DFT results

- InGa5Al2N8 [P-42m, tetragonal], neutral In interstitial, 32-atom cell: DFT (r2SCAN) calculated widest gap near the Fermi level 1.445 eV, calculated gap between filled and empty levels 0.000 eV